r²SCAN+rVV10 predicts that triclinic NaSn(C2O4)F·H2O in P-1 has a √⟨u_a²⟩ of H at 298 K of 0.192 Å, an rms displacement u_rms of H along [010] at T = 298 K of 0.225 Å, a u_rms of H along c at 298 K of 0.176 Å, a √⟨u_a²⟩ of C at 298 K of 0.111 Å, an rms displacement u_rms of C along [010] at T = 298 K of 0.147 Å and a u_rms of C along c at 298 K of 0.122 Å.
DFT (r2SCAN) gives PbFCl-type NdSeF a u_rms of Nd along c at 298 K of 0.081 Å, an rms vibrational amplitude of neodymium in a direction perpendicular to c at 298 K of 0.071 Å, a u_rms of Se along c at 298 K of 0.083 Å, an rms vibrational amplitude of selenium in a direction perpendicular to c at 298 K of 0.077 Å, a u_rms of F along c at 298 K of 0.089 Å and an rms vibrational amplitude of fluorine in a direction perpendicular to c at 298 K of 0.098 Å.
DFT (r2SCAN) predicts that trigonal NaLi2Ba3H9 in P-3m1 has a u_rms of Na along c at 298 K of 0.100 Å, an rms vibrational amplitude of sodium in a direction perpendicular to c at 298 K of 0.102 Å, a u_rms of Li along c at 298 K of 0.118 Å, an rms vibrational amplitude of lithium in a direction perpendicular to c at 298 K of 0.118 Å, a u_rms of Ba along c at 298 K of 0.099 Å and an rms vibrational amplitude of barium in a direction perpendicular to c at 298 K of 0.097 Å.
DFT (r2SCAN) predicts that tetragonal ordered In0.5Al0.5P in P-4m2 has a u_rms of In along c at 298 K of 0.093 Å, an rms vibrational amplitude of indium in a direction perpendicular to c at 298 K of 0.094 Å, a u_rms of Al along c at 298 K of 0.089 Å, an rms vibrational amplitude of aluminum in a direction perpendicular to c at 298 K of 0.089 Å, a u_rms of P along c at 298 K of 0.087 Å and an rms vibrational amplitude of phosphorus in a direction perpendicular to c at 298 K of 0.086 Å.
r²SCAN+U gives rhombohedral Sr3ZnNiO6 in R-3c a u_rms of Sr along c at 298 K of 0.075 Å, an rms vibrational amplitude of strontium in a direction perpendicular to c at 298 K of 0.072 Å, a u_rms of Zn along c at 298 K of 0.067 Å, an rms vibrational amplitude of zinc in a direction perpendicular to c at 298 K of 0.086 Å, a u_rms of Ni along c at 298 K of 0.054 Å and an rms vibrational amplitude of nickel in a direction perpendicular to c at 298 K of 0.057 Å.
DFT (r2SCAN) predicts that monoclinic ScWN3 in P2_1/m has a √⟨u_a²⟩ of N at 298 K of 0.079 Å, an rms displacement u_rms of N along [010] at T = 298 K of 0.072 Å and a u_rms of N along c at 298 K of 0.080 Å.
DFT (r2SCAN) predicts that Gd4GeO8 in Pnma has a √⟨u_a²⟩ of O at 298 K of 0.101 Å, an rms displacement u_rms of O along [010] at T = 298 K of 0.085 Å and a u_rms of O along c at 298 K of 0.086 Å.
DFT (r2SCAN) predicts that Cu3VTeS3 in R3m has a u_rms of Cu along c at 298 K of 0.109 Å, an rms vibrational amplitude of copper in a direction perpendicular to c at 298 K of 0.112 Å, a u_rms of V along c at 298 K of 0.078 Å, an rms vibrational amplitude of vanadium in a direction perpendicular to c at 298 K of 0.079 Å, a u_rms of Te along c at 298 K of 0.086 Å and an rms vibrational amplitude of tellurium in a direction perpendicular to c at 298 K of 0.101 Å.
DFT (r2SCAN) predicts that hexagonal Sm3NiGaS7 in P6_3 has a u_rms of Sm along c at 298 K of 0.092 Å, an rms vibrational amplitude of samarium in a direction perpendicular to c at 298 K of 0.090 Å, a u_rms of Ni along c at 298 K of 0.096 Å, an rms vibrational amplitude of nickel in a direction perpendicular to c at 298 K of 0.092 Å, a u_rms of Ga along c at 298 K of 0.078 Å and an rms vibrational amplitude of gallium in a direction perpendicular to c at 298 K of 0.094 Å.
r²SCAN+U predicts that monoclinic MnH2P2O7 in C2/c has a √⟨u_a²⟩ of P at 298 K of 0.080 Å, an rms displacement u_rms of P along [010] at T = 298 K of 0.077 Å, a u_rms of P along c at 298 K of 0.087 Å, a √⟨u_a²⟩ of O at 298 K of 0.111 Å, an rms displacement u_rms of O along [010] at T = 298 K of 0.096 Å and a u_rms of O along c at 298 K of 0.116 Å.
r²SCAN+rVV10 predicts that tetragonal SmOBr in P4/nmm has a u_rms of Sm along c at 298 K of 0.110 Å, an rms vibrational amplitude of samarium in a direction perpendicular to c at 298 K of 0.070 Å, a u_rms of O along c at 298 K of 0.118 Å, an rms vibrational amplitude of oxygen in a direction perpendicular to c at 298 K of 0.072 Å, a u_rms of Br along c at 298 K of 0.114 Å and an rms vibrational amplitude of bromine in a direction perpendicular to c at 298 K of 0.110 Å.
DFT (r2SCAN) predicts that Ruddlesden-Popper Ba2SnO4 in I4/mmm has a u_rms of Ba along c at 298 K of 0.072 Å, an rms vibrational amplitude of barium in a direction perpendicular to c at 298 K of 0.084 Å, a u_rms of Sn along c at 298 K of 0.062 Å, an rms vibrational amplitude of tin in a direction perpendicular to c at 298 K of 0.056 Å, a u_rms of O along c at 298 K of 0.093 Å and an rms vibrational amplitude of oxygen in a direction perpendicular to c at 298 K of 0.097 Å.
DFT (r2SCAN) predicts that Al2SnO4 in Ama2 has a √⟨u_a²⟩ of O at 298 K of 0.103 Å, an rms displacement u_rms of O along [010] at T = 298 K of 0.102 Å and a u_rms of O along c at 298 K of 0.090 Å.
r²SCAN+U predicts that monoclinic Ca2CrSbO6 in P2_1/m has a √⟨u_a²⟩ of Ca at 298 K of 0.080 Å, an rms displacement u_rms of Ca along [010] at T = 298 K of 0.079 Å, a u_rms of Ca along c at 298 K of 0.076 Å, a √⟨u_a²⟩ of Cr at 298 K of 0.056 Å, an rms displacement u_rms of Cr along [010] at T = 298 K of 0.055 Å and a u_rms of Cr along c at 298 K of 0.056 Å.
r²SCAN+U predicts that triclinic ZnIn2CrO6 in P1 has a √⟨u_a²⟩ of Cr at 298 K of 0.062 Å, an rms displacement u_rms of Cr along [010] at T = 298 K of 0.063 Å, a u_rms of Cr along c at 298 K of 0.064 Å, a √⟨u_a²⟩ of O at 298 K of 0.074 Å, an rms displacement u_rms of O along [010] at T = 298 K of 0.073 Å and a u_rms of O along c at 298 K of 0.080 Å.
r²SCAN+U gives Sr6ScCr(BO3)6 in R-3 a u_rms of B along c at 298 K of 0.071 Å, an rms vibrational amplitude of boron in a direction perpendicular to c at 298 K of 0.075 Å, a u_rms of O along c at 298 K of 0.081 Å and an rms vibrational amplitude of oxygen in a direction perpendicular to c at 298 K of 0.089 Å.
r²SCAN+rVV10 gives monoclinic C2H3O7PU in P2_1/c a √⟨u_a²⟩ of U at 298 K of 0.073 Å, an rms displacement u_rms of U along [010] at T = 298 K of 0.077 Å, a u_rms of U along c at 298 K of 0.118 Å, a √⟨u_a²⟩ of H at 298 K of 0.206 Å, an rms displacement u_rms of H along [010] at T = 298 K of 0.186 Å and a u_rms of H along c at 298 K of 0.176 Å.
DFT (r2SCAN) predicts that trigonal Mg3Nb6O11 in P-3m1 has a u_rms of Mg along c at 298 K of 0.064 Å, an rms vibrational amplitude of magnesium in a direction perpendicular to c at 298 K of 0.071 Å, a u_rms of Nb along c at 298 K of 0.051 Å, an rms vibrational amplitude of niobium in a direction perpendicular to c at 298 K of 0.051 Å, a u_rms of O along c at 298 K of 0.068 Å and an rms vibrational amplitude of oxygen in a direction perpendicular to c at 298 K of 0.069 Å.
r²SCAN+rVV10 gives monoclinic BiSe2 in C2/m a √⟨u_a²⟩ of Bi at 298 K of 0.131 Å, an rms displacement u_rms of Bi along [010] at T = 298 K of 0.125 Å, a u_rms of Bi along c at 298 K of 0.159 Å, a √⟨u_a²⟩ of Se at 298 K of 0.140 Å, an rms displacement u_rms of Se along [010] at T = 298 K of 0.122 Å and a u_rms of Se along c at 298 K of 0.128 Å.
DFT (r2SCAN) predicts that rhombohedral Gd3InO6 in R-3 has a u_rms of Gd along c at 298 K of 0.070 Å, an rms vibrational amplitude of gadolinium in a direction perpendicular to c at 298 K of 0.065 Å, a u_rms of In along c at 298 K of 0.069 Å, an rms vibrational amplitude of indium in a direction perpendicular to c at 298 K of 0.065 Å, a u_rms of O along c at 298 K of 0.086 Å and an rms vibrational amplitude of oxygen in a direction perpendicular to c at 298 K of 0.078 Å.
r²SCAN+rVV10 gives monoclinic Cs4RuO4 in C2/m a √⟨u_a²⟩ of O at 298 K of 0.181 Å, an rms displacement u_rms of O along [010] at T = 298 K of 0.121 Å and a u_rms of O along c at 298 K of 0.169 Å.
DFT (r2SCAN) gives trigonal ordered Ba0.5Ca0.5Ga2O4 in P-31m a u_rms of Ba along c at 298 K of 0.083 Å, an rms vibrational amplitude of barium in a direction perpendicular to c at 298 K of 0.112 Å, a u_rms of Ca along c at 298 K of 0.070 Å, an rms vibrational amplitude of calcium in a direction perpendicular to c at 298 K of 0.083 Å, a u_rms of Ga along c at 298 K of 0.079 Å and an rms vibrational amplitude of gallium in a direction perpendicular to c at 298 K of 0.072 Å.
DFT (r2SCAN) gives trigonal CaZn2P2 in P-3m1 a u_rms of Ca along c at 298 K of 0.092 Å, an rms vibrational amplitude of calcium in a direction perpendicular to c at 298 K of 0.089 Å, a u_rms of Zn along c at 298 K of 0.102 Å, an rms vibrational amplitude of zinc in a direction perpendicular to c at 298 K of 0.093 Å, a u_rms of P along c at 298 K of 0.084 Å and an rms vibrational amplitude of phosphorus in a direction perpendicular to c at 298 K of 0.078 Å.
DFT (r2SCAN) predicts that θ-CuAl2 has a u_rms of Cu along c at 298 K of 0.068 Å, an rms vibrational amplitude of copper in a direction perpendicular to c at 298 K of 0.085 Å, a u_rms of Al along c at 298 K of 0.092 Å and an rms vibrational amplitude of aluminum in a direction perpendicular to c at 298 K of 0.094 Å.